First-principles data

PET-OMAD-S (machine-learned potential) predicts that a neutral Mg-on-Pd antisite (Mg_{Pd}) in Pd2LaMg10 in P-1 (26-atom supercell, referenced to the pure elements) has a formation energy of 1.36 eV. PBEsol predicts that a free-standing 2D crystal of GeRhTe3 has an ionization potential of 4.86 eV. PBEsol predicts that a neutral Zn vacancy defect (Vac_{Zn}) (site 2 of 3) in ordered Mg0.25Zn0.75O in Cc (32-atom supercell, referenced to the pure elements) has a formation energy of 5.76 eV. r2SCAN gives a neutral Sn vacancy defect (Vac_{Sn}) (14-fold site) in Sn3Au in C2 (cell size N_atoms = 32) a density of states within about 0.4 eV of the Fermi level of 0.403 states/eV per atom. r2SCAN gives a neutral Si vacancy defect (Vac_{Si}) (site 3 of 3) in Ir3TiLa2Si4 in P-4m2 (30-atom supercell, referenced to the pure elements) a formation energy of 2.64 eV. HSE06 predicts that a (110) slab of AgSc3Mg4 in P4/mmm (thickness t = 9.8 Å) (remark: doubtful: it includes the strain energy of another functional's geometry) has a surface energy of 1.07 J/m². r2SCAN gives VZr6Sb2 in P-62m a density of states within about 0.4 eV of the Fermi level of 0.809 states/eV per atom, a shear modulus (Hill average) of 39.30 GPa, a Young's modulus (Hill average) of 105.5 GPa, an elastic constant C11 of 159.3 GPa, an elastic constant C12 of 119.5 GPa and an elastic constant C13 of 78.80 GPa. PET-OMat-S (machine-learned potential) gives a neutral N interstitial in ScHf3Te8 in C2/m (24-atom cell, from the pure elements) (remark: doubtful: it includes the strain energy of another functional's geometry) a formation energy of 0.12 eV.